When tetragonal BaCu$_{2}$P$_{2}$ in #129 is calculated with PBEsol+D3(BJ), the computed E$_{gap}$ is 0.00 eV. We ran hybrid DFT (HSE06) on a (100)-oriented slab of Ta$_{4}$Ga$_{2}$C (~7 Å thick, indexed on the ordered crystal's axes, outermost Ta replaced by Ti) and found that its density of states within about 0.2 eV of the Fermi energy is 0.455 states/eV per atom.